First-principles data

hexagonal Pd2Ge
functional: r2SCAN, harmonic
frequency of the lowest-lying optic mode at the Brillouin-zone centre (r²SCAN, imaginary taken as negative): 54 cm⁻¹
maximum Γ-point phonon frequency ω_max (r²SCAN, no non-analytic term correction): 236 cm⁻¹
lowest r2SCAN phonon frequency at zone-boundary points q = G/2 (negative if imaginary): 33 cm⁻¹
r2SCAN most negative phonon frequency (0 if no imaginary modes): 0 cm⁻¹
highest frequency in the r²SCAN phonon dispersion: 267 cm⁻¹
⟨ωph⟩ (r2SCAN): 139 cm⁻¹

Li4MgMnN4 (I-42m)
functional: r2SCANh
net magnetization: 0.10 Bohr magnetons per atom

ClF3 (Cmc21)
functional: rev-vdW-DF2
E_form: -0.72 eV atom⁻¹

YFeSc2O6 (Pc)
functional: r2SCAN+U
volume per atom: 11.6 Å³ per atom

ScNb3Fe8 (R3m)
functional: r2SCAN meta-GGA
shear elastic modulus: 93 GPa
Young modulus: 232 GPa

monoclinic BaBe6Si2P2 (C2/m, no. 12)
functional: r2SCAN meta-GGA
volume per atom: 14.9 Å³ per atom

trigonal Ga7B3 (P-3m1, no. 164)
functional: r2SCAN meta-GGA
volume per atom: 14.8 Å³ per atom

orthorhombic YbBeF4 (Pnna, no. 52)
functional: HSE06 hybrid DFT
net magnetization: 0.00 Bohr magnetons per atom